[DFT-PBE] Si(O)(O)–CH2–Si dimer structure capped with hydrogen at both ends: strain and steric energy = 0.67 eV per dimer, ionization energy EI = 4.07 eV
[DFT-PBE] H2N-Si-Si-OH dimer structure: strain and steric energy = 0.07 eV per dimer, ionization energy EI = 3.98 eV
[DFT-PBE] H–Si(O)–Si–F dimers at +0.5% strain: strain and steric energy = 1.19 eV per dimer, ionization energy EI = 5.63 eV
[DFT-PBE] surface with HO–Si(O)–O–Si–CH3 dimers under +0.5% strain: strain and steric energy = 0.54 eV per dimer, ionization energy EI = 3.87 eV
[DFT-PBE] F–Si–Si–H dimers at −1% strain: strain and steric energy = 0.13 eV per dimer, ionization energy EI = 5.44 eV
[DFT-PBE] Si–Si(O) dimer capped with H on the left and OH on the right at a strain of −1.7%: strain and steric energy = 0.85 eV per dimer, ionization energy EI = 4.96 eV
[DFT-PBE] silicon dimer capped by HO (left) and Cl (right): strain and steric energy = 0.06 eV per dimer, ionization energy EI = 5.03 eV
[DFT-PBE] Si–O–Si(O) dimer capped with HO (left) and OH (right) at −1% applied strain: strain and steric energy = 0.29 eV per dimer, ionization energy EI = 4.44 eV
[DFT-PBE] surface with H3CO–Si(NH)–O–Si–H dimers at a strain of +1.5%: strain and steric energy = 0.69 eV per dimer, ionization energy EI = 3.76 eV
[DFT-PBE] Si–O–Si(NH) dimer capped with H3C (left) and OCH3 (right) at −1% applied strain: strain and steric energy = 1.02 eV per dimer, ionization energy EI = 3.45 eV
[DFT-PBE] NC–Si–NH–Si(NH)(O)–F surface dimer under −1% strain: strain and steric energy = 1.25 eV per dimer, ionization energy EI = 5.84 eV
[DFT-PBE] Cl-Si(O)(O)-Si-H dimer (+0.5% strain): strain and steric energy = 0.86 eV per dimer, ionization energy EI = 5.27 eV
[DFT-PBE] NC–Si–Si(CH2)–CH3 dimers at −2% strain: strain and steric energy = 1.41 eV per dimer, ionization energy EI = 5.68 eV
[DFT-PBE] Si–Si dimer with HS– on the left atom and –CH3 on the right under +1.5% applied strain: strain and steric energy = -0.01 eV per dimer, ionization energy EI = 4.39 eV
[DFT-PBE] Si–O–Si(O)(O) dimer terminated by H3CO (left) and Br (right) and strained by +1%: strain and steric energy = 0.59 eV per dimer, ionization energy EI = 4.59 eV
[DFT-PBE] H3CO–Si–Si(O)(O)–OCH3 surface dimer under −1% strain: strain and steric energy = 0.90 eV per dimer, ionization energy EI = 3.65 eV